Computed values

We ran DFT-LDA on PtFe3 [Pm-3n] and found that its average DOS within approximately ±0.4 eV of the Fermi level is 1.105 states/eV per atom, its degree of spin polarisation around E_F is -32.06 % and its largest on-site spin moment is 2.546 μ_B. In experiments on PtFe3 (Cu3Au type, Pm-3m), the ordered moment is 2.7 μB (for Fe, 4.2 K, atomically ordered).
When CdCu2GeSSe3 [Cm] is calculated with HSE, the minimum distance between any two atoms is 2.261 Å.
When the (110) facet of Ni2CoFe2Mn [P4mm] (6.9 Å film) is calculated with HSEsol, the degree of spin polarisation around E_F is -29.30 % and the largest on-site spin moment is 4.196 μ_B.
When a neutral interstitial H atom in ordered Zr1.25Ti0.75N [Pmm2] (36-atom cell) is calculated with HSEsol, the average DOS within approximately ±0.4 eV of the Fermi level is 0.365 states/eV per atom.
When the (10-11) facet of AuRh2Y4 [R-3m] (8.2 Å film) is calculated with r2SCAN+SOC, the average DOS within approximately ±0.2 eV of the Fermi level is 0.888 states/eV per atom.
When the (0001) surface of MgNi3 [P63/mmc] (6.2 Å film) is calculated with SevenNet-l3i5 (machine-learned potential), the E_surf is 1.47 J/m2.
We ran rVV10 on a neutral vacant S site (site 7 of 7) in MoNb3S7Se [R3m] (36-atom cell) and found that its average DOS within approximately ±0.4 eV of the Fermi level is 0.533 states/eV per atom.
When the (11-20) facet of MoBaF6 [R-3m] (7.5 Å film) is calculated with r2SCAN+D3(BJ)-ATM, the IP is 5.63 eV.
We ran GGA-PBEsol on Ru substituting for Ti in rhombohedral BaTiO3 [R3m] (1 in 9) and found that its cell spin magnetic moment is 2 μ_B and its largest on-site spin moment is 1.115 μ_B.
When a (100)-oriented film of Y2NBi (about 11 Å thick (on the ordered crystal's own axes), with Al for the outermost Y) is calculated with HSE, the E_vac − E_F is 3.75 eV.
We ran GGA-PBEsol on NbRuPt2 [P4/mmm] and found that its average DOS within approximately ±0.4 eV of the Fermi level is 0.574 states/eV per atom.
When the (11-20) surface of Ni2Au3CuSn6 [P-31m] (3.6 Å film) is calculated with r²SCAN, the ⟨d_NN⟩ is 2.581 Å, the separation of the film's two opposite outermost atomic planes is 2.915 Å and the minimum distance between any two atoms is 2.535 Å.
When a neutral interstitial H atom in SnSrO3 [P21/m] (30-atom cell) is calculated with r2SCAN+rVV10, the cell spin magnetic moment is 1 μ_B and the largest on-site spin moment is 0.176 μ_B.
We ran GGA-PBEsol on a substitutional Nb impurity at the Ti site (next to 3 C) in Al2Ti5C2N [R-3m] (1 in 20) and found that its substitution energy E_sub is 0.32 eV.
We ran BLYP on CrK3H6 [Fm-3m] and found that its largest on-site spin moment is 2.618 μ_B.
When GaCdZnAgTe4 [Pm] is calculated with vdW-DF2, the atomic volume is 35.9 Å³ per atom.
We ran HSE on the (101) surface of Ag3Cu2 [P4/mmm] (11.1 Å film) (remark: doubtful: it includes the strain energy of another functional's geometry) and found that its E_surf is 1.07 J/m2.
We ran HSE on Ru2YbSi2 [I4/mmm] and found that its average DOS within approximately ±0.2 eV of the Fermi level is 0.273 states/eV per atom.
We ran r2SCAN+D3(BJ) on a substitutional In impurity at the W site in WTaS2Se2 [P3m1] (1 in 4) and found that its average DOS within approximately ±0.4 eV of the Fermi level is 0.511 states/eV per atom.
We ran PBEsol+D3 on a two-dimensional crystal of 2H-SnS2 [P-3m1] (1 layer) and found that its conduction-band effective mass is 0.35 mₑ.
When a (100)-oriented film of Pd7ScGe2 (about 8 Å thick (on the ordered crystal's own axes), with Ni for the outermost Pd) is calculated with HSE (remark: doubtful: the cells may differ in a second way, such as a distortion that only some of them made, so their differences needn't come from the stated change), the average DOS within approximately ±0.2 eV of the Fermi level is 0.344 states/eV per atom.
We ran r²SCAN on Pt substituting for Mo in gamma-MoC [P-6m2] (1 in 18) and found that its average DOS within approximately ±0.4 eV of the Fermi level is 0.255 states/eV per atom.
When a two-dimensional crystal of OsLi2Cl6 [R-3] (1 layer) is calculated with r2SCAN+rVV10 (remark: doubtful: the run may have ended in a false, metastable or unconverged electronic or spin state), the calculated electronic band gap is 0.00 eV.
When a substitutional Pb impurity at the As site (4-fold site) in Cu4Ca2GeAs3 [C222] (1 in 9) is calculated with PET-OMat-S (machine-learned potential), the substitution energy E_sub is 1.09 eV.
We ran HSE on TlFeO3 [R-3] (remark: not the ground state) and found that its calculated electronic band gap is 0.00 eV.
When a substitutional Ru impurity at the Hf site in 1T-HfS2 [P-3m1] (1 in 9) is calculated with r2SCAN+rVV10, the cell spin magnetic moment is 2 μ_B and the largest on-site spin moment is 1.306 μ_B.
When InB2As3 [Imm2] is calculated with PET-OMat-S (machine-learned potential), the modulus of rigidity (Hill average) is 55.45 GPa, the aggregate Young's modulus Y (VRH) is 137.6 GPa, the VRH Poisson's ratio is 0.240, the polycrystalline longitudinal elastic wave velocity v_l is 5.413 km/s, the aggregate shear-wave velocity V_S is 3.164 km/s and the Debye temperature (elastic) is 398.3 K.
We ran PBEsol+DMFT on D019 Co3W [P63/mmc] and found that its highest long-lived on-site d-electron moment in the paramagnetic (PM) phase is 0.228 μ_B and its largest instantaneous d-electron local moment is 1.463 μ_B.
We ran BEEF-vdW on a neutral interstitial C atom in AuPd3Ca2Si4 [P-4m2] (30-atom cell, from the pure elements) (remark: doubtful: it includes the strain energy of another functional's geometry) and found that its defect formation energy is 2.14 eV.
We ran HISS+SOC on a (001)-oriented film of In2ZnSc (about 7 Å thick ({0001} on the underlying hexagonal axes)) (remark: doubtful) and found that its average DOS within approximately ±0.2 eV of the Fermi level is 0.465 states/eV per atom.
When Ba2CaAu [R3m] is calculated with GGA-PBEsol, the atomic volume is 44.5 Å³ per atom.
We ran rVV10 on PoHgSe2 [C2/m] and found that its ΔE_f is -0.11 eV atom⁻¹.